First-principles data

Formula, Symmetry, System, Theory, Remark, Result
NbAs, I41md, "freestanding 1.18-nm-thick (001)-oriented thin film, at 300 K, transport along the less conducting in-plane <100> axis, 8 atomic planes, top and bottom surfaces differ, upper one terminated by Nb", DFT-r2SCAN, "not checked against measurements; magnetic here, unlike the bulk, perhaps spuriously", ballistic conductance per width 3.81 G₀/nm; ballistic conductance per cross-sectional area 0.250 ×10¹⁵ S/m²; ratio to the bulk's ballistic conductance per area 4.96; ratio to the bulk's conductivity (at the same constant relaxation time) 3.86; share of the ballistic conductance in the majority spin channel 53 %
amorphous In-Ga-Zn oxide (In:Ga:Zn = 2:1:2), -, "O atom (bonded to 2 In and 1 Ga; 3.25 Å from the defect) at an O vacancy holding one H (charge +1; as H on metal; the missing O was bonded to 2 In, 1 Ga and 1 Zn; nearest metals Zn at 1.9 Å, In at 2.2 Å, Ga at 2.4 Å, In at 2.6 Å and Zn at 3.1 Å)", HSE06 on r2SCAN geometries, such values missed their lab check; a learned potential made the glass, quadrupole coupling C_Q of ¹⁷O 5.51 MHz